| crystal | space group | theory | result |
|---|---|---|---|
| tetragonal BFe2Si2Y | P4/mmm, No. 123 | DFT-r2SCAN | minimum iron–boron bond distance d_min 1.98 angstrom; Si–Si nearest-neighbor distance 2.40 angstrom; minimum yttrium–boron bond distance d_min 2.58 angstrom |
| cubic Cr2VW | F-43m, No. 216 | DFT-r2SCAN | minimum vanadium–chromium bond distance d_min 2.59 angstrom; minimum tungsten–chromium bond distance d_min 2.59 angstrom |
| tetragonal H6PdRhSr2 | I4/mmm, No. 139 | DFT-r2SCAN | minimum rhodium–hydrogen bond distance d_min 1.76 angstrom; minimum palladium–hydrogen bond distance d_min 1.99 angstrom; minimum strontium–hydrogen bond distance d_min 2.68 angstrom |
| tetragonal Co4Fe4Ni5 | I4/m, No. 87 | DFT-r2SCAN | minimum iron–nickel bond distance d_min 2.44 angstrom; Co–Co nearest-neighbor distance 2.45 angstrom; Ni–Ni nearest-neighbor distance 2.46 angstrom |
| rhombohedral BaBe2CdCl8 | R-3, No. 148 | DFT-r2SCAN | minimum beryllium–chlorine bond distance d_min 2.01 angstrom; minimum cadmium–chlorine bond distance d_min 2.64 angstrom; minimum barium–chlorine bond distance d_min 3.41 angstrom |
| monoclinic MgPd2Pt4 | C2/m, No. 12 | DFT-r2SCAN | minimum magnesium–palladium bond distance d_min 2.74 angstrom; Pt–Pt nearest-neighbor distance 2.75 angstrom |
| orthorhombic Ca2LaPt | Pnma, No. 62 | DFT-r2SCAN | minimum lanthanum–platinum bond distance d_min 2.82 angstrom; minimum calcium–platinum bond distance d_min 2.99 angstrom |
| monoclinic GeYZn11 | C2/m, No. 12 | DFT-r2SCAN | Zn–Zn nearest-neighbor distance 2.50 angstrom; minimum zinc–germanium bond distance d_min 2.62 angstrom; minimum yttrium–zinc bond distance d_min 3.13 angstrom |
| tetragonal CrFe2V5 | I4/mmm, No. 139 | DFT-r2SCAN | minimum vanadium–iron bond distance d_min 2.54 angstrom; minimum vanadium–chromium bond distance d_min 2.55 angstrom; V–V nearest-neighbor distance 2.55 angstrom |
| NaVF3 | Pnma | r2SCAN+U | minimum vanadium–fluorine bond distance d_min 2.08 angstrom; minimum sodium–fluorine bond distance d_min 2.27 angstrom |
| PdIn6 | P4/mmm | DFT-r2SCAN | minimum palladium–indium bond distance d_min 2.79 angstrom; In–In nearest-neighbor distance 3.18 angstrom |
| cubic Cu2GaZr | Fm-3m, No. 225 | DFT-r2SCAN | minimum copper–gallium bond distance d_min 2.68 angstrom; minimum copper–zirconium bond distance d_min 2.68 angstrom |
| orthorhombic ClO3PbV | Pnma, No. 62 | r2SCAN+rVV10 | minimum vanadium–oxygen bond distance d_min 1.61 angstrom; minimum lead–oxygen bond distance d_min 2.53 angstrom; minimum lead–chlorine bond distance d_min 2.82 angstrom |
| orthorhombic Au3BaMg2 | Cmcm, No. 63 | DFT-r2SCAN | minimum magnesium–gold bond distance d_min 2.69 angstrom; minimum barium–gold bond distance d_min 3.41 angstrom |
| triclinic Ir2MnNi6 | P-1, No. 2 | DFT-r2SCAN | Ni–Ni nearest-neighbor distance 2.43 angstrom; minimum nickel–iridium bond distance d_min 2.51 angstrom; minimum manganese–nickel bond distance d_min 2.56 angstrom |
| La2Mg16Ru | R3m | DFT-r2SCAN | minimum lanthanum–ruthenium bond distance d_min 2.49 angstrom; Mg–Mg nearest-neighbor distance 2.88 angstrom; minimum magnesium–ruthenium bond distance d_min 2.90 angstrom; minimum lanthanum–magnesium bond distance d_min 3.44 angstrom |
| monoclinic Ba2P3 | P2_1/c, No. 14 | r2SCAN+rVV10 | P–P nearest-neighbor distance 2.23 angstrom; minimum barium–phosphorus bond distance d_min 3.13 angstrom |
| orthorhombic Ir6Sc5Sn | Immm, No. 71 | DFT-r2SCAN | minimum scandium–iridium bond distance d_min 2.77 angstrom; minimum iridium–tin bond distance d_min 2.80 angstrom |
| Sr2Ca2Zn | I4/mmm | DFT-r2SCAN | minimum strontium–zinc bond distance d_min 3.36 angstrom; Ca–Ca nearest-neighbor distance 3.95 angstrom |
| ZrIn5 | Cm | DFT-r2SCAN | In–In nearest-neighbor distance 3.06 angstrom; minimum zirconium–indium bond distance d_min 3.10 angstrom |
| V2MoFe | P4/mmm | DFT-r2SCAN | minimum vanadium–iron bond distance d_min 2.60 angstrom; minimum vanadium–molybdenum bond distance d_min 2.60 angstrom |
| triclinic Nb2O9Sr4 | P-1, No. 2 | DFT-r2SCAN | minimum niobium–oxygen bond distance d_min 1.86 angstrom; minimum strontium–oxygen bond distance d_min 2.33 angstrom |
| hexagonal C12Li | P6/mmm, No. 191 | r2SCAN+rVV10 | C–C nearest-neighbor distance 1.43 angstrom; minimum lithium–carbon bond distance d_min 2.34 angstrom |
| tetragonal Bi5Ti10V | I422, No. 97 | DFT-r2SCAN | Ti–Ti nearest-neighbor distance 2.70 angstrom; minimum vanadium–bismuth bond distance d_min 2.70 angstrom; minimum titanium–vanadium bond distance d_min 2.76 angstrom; minimum titanium–bismuth bond distance d_min 2.84 angstrom |